Calculations on single hydrogen atom at an oxygen vacancy site in amorphous In-Sn-Zn oxide, cation ratio In:Sn:Zn = 1:1:1 (Sn–H–In bridge in charge state -1, Sn–H 1.92 Å, H–In 2.03 Å, min. H···O separation 2.65 Å) with r2SCAN (remark: a learned potential made the glass; this method's wavenumbers just missed their lab check) yield a frequency of the highest harmonic H mode of 1259 cm⁻¹ and a Bader charge of H of -0.47 e. With r2SCAN, we obtain for an H at an O vacancy site in amorphous In Ge oxide with In and Ge in the atomic ratio 5:1 (two H–In bonds (1.97 Å, 2.06 Å), first O neighbour of H at 2.67 Å, defect in the +1 charge state) (remark: a learned potential made the glass; this method's wavenumbers just missed their lab check) a frequency of the highest harmonic H mode of 1199 cm⁻¹ and a Bader charge of H of -0.50 e. Calculations on H at an interstitial site in amorphous In-Nb oxide (In:Nb = 5:1 at. ratio) (two H–In bonds (1.85 Å, 2.02 Å), first O neighbour of H at 2.55 Å, defect in the -1 charge state) with r2SCAN (remark: a learned potential made the glass; this method's wavenumbers just missed their lab check) yield a frequency of the highest harmonic H mode of 1380 cm⁻¹ and a Bader charge of H of -0.42 e. With r2SCAN, we obtain for an H at an O vacancy site in amorphous In Ta oxide with In and Ta in the atomic ratio 5:1 (two H–In bonds (1.77 Å, 2.25 Å), first O neighbour of H at 2.43 Å, defect in the -1 charge state) (remark: a learned potential made the glass; this method's wavenumbers just missed their lab check) a frequency of the highest harmonic H mode of 1573 cm⁻¹ and a Bader charge of H of -0.42 e. With r2SCAN, we obtain for single hydrogen atom at an oxygen vacancy site in amorphous In-Si-Zn oxide, cation ratio In:Si:Zn = 3:1:2 (two H–In bonds (1.91 Å, 2.08 Å), first O neighbour of H at 2.57 Å, defect in the +1 charge state) (remark: a learned potential made the glass; this method's wavenumbers just missed their lab check) a frequency of the highest harmonic H mode of 1222 cm⁻¹ and a Bader charge of H of -0.47 e. Calculations on interstitial H in amorphous In2O3 (in cells of 150 atoms) (total charge -1, r(In–H) = 1.81 Å, r(H···O) = 2.56 Å to the nearest O) with r2SCAN (remark: a learned potential made the glass; this method's wavenumbers just missed their lab check) yield a frequency of the highest harmonic H mode of 1472 cm⁻¹ and a Bader charge of H of -0.43 e. Calculations on H at an interstitial site in amorphous In-Si oxide (In:Si = 14:1 at. ratio) (charge: -1, H–In bonds: 1.90 Å, 2.03 Å, 2.20 Å, H to nearest O: 2.29 Å) with r2SCAN (remark: a learned potential made the glass; this method's wavenumbers just missed their lab check) yield a frequency of the highest harmonic H mode of 1423 cm⁻¹ and a Bader charge of H of -0.48 e. With r2SCAN, we obtain for H_i defect in amorphous In-Ga-Mg oxide, cation ratio In:Ga:Mg = 1:1:1 (In–H–Mg bridge in charge state -1, In–H 1.74 Å, H–Mg 2.07 Å, min. H···O separation 2.40 Å) (remark: a learned potential made the glass; this method's wavenumbers just missed their lab check) a frequency of the highest harmonic H mode of 1842 cm⁻¹ and a Bader charge of H of -0.46 e. Calculations on an H at an O vacancy site in amorphous In Ti oxide with In and Ti in the atomic ratio 5:1 (two H–In bonds (1.92 Å, 2.09 Å), first O neighbour of H at 2.61 Å, defect in the +1 charge state) with r2SCAN (remark: a learned potential made the glass; this method's wavenumbers just missed their lab check) yield a frequency of the highest harmonic H mode of 1331 cm⁻¹ and a Bader charge of H of -0.51 e. Calculations on an H at an O vacancy site in amorphous Sn Zn oxide with Sn and Zn in the atomic ratio 1:1 (Zn–H–Sn bridge in charge state +1, Zn–H 1.65 Å, H–Sn 1.98 Å, min. H···O separation 2.60 Å) with r2SCAN (remark: a learned potential made the glass; this method's wavenumbers just missed their lab check) yield a frequency of the highest harmonic H mode of 1551 cm⁻¹ and a Bader charge of H of -0.44 e.